crystal & space group & system & theory & remark & result \\
\hline
MoO2I2(ads) → MoO2I(ads) + I(ads) on Mo(110) at a H precoverage of 10.7 nm⁻² & - & A = 1.12 nm² & optB88-vdW//rev-vdW-DF2 & the same calculation in rev-vdW-DF2 missed its lab check on clean surfaces' barriers & apparent activation barrier, referenced to the gas-phase reactant -4.39 eV; ETS(covered) − ETS(clean), both relative to the gas phase 1.46 eV \\
additional N atom in a-Al60Ti40 & - & ensemble average over cells, strongest binding site half occupied when equilibrated with ideal N2 gas & DFT (r2SCAN) & not checked against measurements; a learned potential made the glass & common logarithm of the gas pressure p (bar) at 25 °C -91.9; common logarithm of the gas pressure p (bar) at 100 °C -71.6; common logarithm of the gas pressure p (bar) at 400 °C -35.8 \\
amorphous In-Ga-Zn oxide (In:Ga:Zn = 1:3:2) & - & O atom (bonded to 1 In and 3 Ga; 3.11 Å from the defect) at interstitial H (charge -1; as H on metal; nearest metals Ga at 1.6 Å, Zn at 1.8 Å, Ga at 3.1 Å, In at 3.2 Å and Ga at 3.3 Å) & DFT (r2SCAN) & such values missed their lab check; a learned potential made the glass; usually not the lowest form at this charge; the sign means little, as η is near 1 & ¹⁷O quadrupolar coupling constant C_Q 3.30 MHz; EFG asymmetry parameter η 0.90 \\
Te-site-doped CdTe (F-43m) with 9.0×10²⁰ Br atoms per cm³ (6.25% of that sublattice) & - & periodic impurity array (q = 0), undoped r2SCAN+rVV10 latt. params., w/o SOC & TASK on r2SCAN geometries & the same calculation in HSE06 missed its lab check & BM shift (undoped host, RBA, same electron density n) 1.147 eV; optical effective mass m*_opt from rigidly filling the undoped host's conduction band with as many electrons 0.421 m₀; bare plasma energy for the same number of electrons in the rigid bands of the undoped host 1.72 eV \\
germanium dangling bond back-bonded to three germanium atoms near the interface of HfO2 with Ge(001) & - & 0.7 Å into the Ge from interface 2, the lower (001) face of Ge against HfO2, total charge 0, reaction: among the atoms of Ge• + HCl, a step that breaks Ge-Ge, Hf-O and O-H and forms Ge-H and Hf-Cl & RPBE & one path at one site in one model; the start was held apart, and is no minimum; the end is hardly a minimum; the products have a lower arrangement; not checked against measurements & reaction energy (negative = exothermic) 2.00 eV \\
Ge(OH)3-SnH3 + CH3C(O)OOH reaction in water (Ge-Sn bond oxidation, cluster model of GeSn) & - & explicit solvation by 3 extra H2O, etchant conc. 1 M, nonconcerted oxidation, alternate mechanism to the lowest found & ωB97M-V/SMD//B3LYP-D4 & this method missed its lab check & activation free energy at 25 °C (largest rise from the reactants or any earlier minimum) 98.1 kJ/mol \\
OsAl & Pm-3m & Fe migration by the vacancy mechanism, on Al's site, paired with a vacancy of Al & DFT (r2SCAN) & in the lowest pair an atom of Os has filled the Al vacancy and left its own site empty & QTAIM charge of Fe in the ground-state configuration 0.62 e; Fe magnetic moment in the lowest-energy configuration 2.59 μB; ΔV_rel (ground state) -2.1 Å^3; shortest Fe-Os distance in the lowest-energy state 2.55 Å; shortest Fe-Al distance in the lowest-energy state 3.00 Å \\
Sn(NMe2)4 adsorbed on α-cristobalite SiO2(101) with 4.9 F per nm² & - & molecular adsorbate, areal density 0.61 nm⁻² & r2SCAN+rVV10 & - & length of the shortest adsorbate-to-surface N-Si bond 1.99 Å; largest change in Sn-N bond length on adsorption 0.131 Å; largest change in C-N bond length on adsorption 0.038 Å; largest change in C-H bond length on adsorption -0.011 Å \\